First-principles data

At the DFT-HSE06 level, the (11-20) surface of BaMgBiH [P3m1] (12.0 Å film) shows a distance between the film's outermost nuclei of 11.76 Å and a shortest distance between two atoms of 1.798 Å.
At the HSEsol level, the (001) facet of PtGeSb [P2<sub>1</sub>/c, no. 14] (11.7 Å thick) shows a calculated band gap of 0.00 eV.
According to DFT-r2SCAN, a neutral vacancy on the Ca sublattice (VCa) in Ca<sub>3</sub>Pd<sub>4</sub>Al<sub>4</sub> [I-42m, no. 121] (simulation box of 33 atoms) has a density of states within about 0.4 eV of the Fermi level of 0.461 states/eV per atom.
At the SevenNet-0 (machine-learned potential) level, Sc<sub>2</sub>AsPO<sub>6</sub> [R3m, no. 160] shows a volume of 14.8 Å³/atom.
According to AM05, a neutral native Co interstitial (Co<sub>i</sub>) in Zr<sub>6</sub>CoAs<sub>2</sub> [P31m, no. 157] (simulation box of 27 atoms) has a density of states within about 0.4 eV of the Fermi level of 0.829 states/eV per atom.
According to r2SCAN-L, a Ge-for-Cd substitution (GeCd) in wurtz-stannite Cu<sub>2</sub>CdSiS<sub>4</sub> (site fraction 1/4) has a calculated widest gap near the Fermi level of 1.494 eV and a calculated gap between filled and empty levels of 1.494 eV. Experimentally, undoped Cu2CdSiS4 (wurtz-stannite, Pmn21) has a band gap of 2.45 eV (300 K, indirect).
According to r2SCAN+D3(BJ)+SOC, the (010) facet of YSc<sub>2</sub>Hf<sub>3</sub>N<sub>6</sub> [C2/m, no. 12] (9.6 Å thick) has a work function of 2.76 eV.
According to DFT-r2SCAN, the (0001) facet of Ni<sub>2</sub>InGa<sub>2</sub> [P-3m1, no. 164] (9.7 Å thick) has a surface energy of 1.49 J/m2.
According to DFT-r2SCAN, imiterite (Ag2HgS2) [P21/c] has a calculated smallest direct gap of 0.885 eV.
According to DFT-r2SCAN, the (100) surface of Fr2SnI4 [I4/mmm] (15.3 Å film) has an ionization energy of 4.81 eV.
According to rSCAN, an Al-for-Sn substitution (AlSn) in MoSn<sub>2</sub> [I4/mcm, no. 140] (site fraction 1/16) has a density of states within about 0.4 eV of the Fermi level of 0.478 states/eV per atom.
According to DFT (LDA), a neutral Mg antisite on the Rh site (MgRh) in MgRhCo<sub>2</sub>C [P4/mmm, no. 123] (30-site supercell, all Δμ = 0 relative to the elemental phases) (remark: doubtful: it includes the strain energy of another functional's geometry) has a formation energy of 0.74 eV.